Calculated properties

[r²SCAN] HfMo2Ga2 (space group P4/mbm): CIELAB lightness = 76, redness (a*) = -3, b* value = -1, C* value in CIELAB color space = 3
[r²SCAN] ZrTi2Sb3 (space group Pmc2_1): magnetization M = 0.45 μ_B/atom
[r²SCAN] CuCmOS (space group P4/nmm): total magnetization = 0.00 μB per formula unit
[r²SCAN] ScPd6In (space group P4/mmm): single-crystal elastic constant C11 = 196 GPa, single-crystal elastic constant C12 = 142 GPa, single-crystal elastic constant C13 = 142 GPa, single-crystal elastic constant C33 = 192 GPa, single-crystal elastic constant C44 = 79.6 GPa, single-crystal elastic constant C66 = 78.0 GPa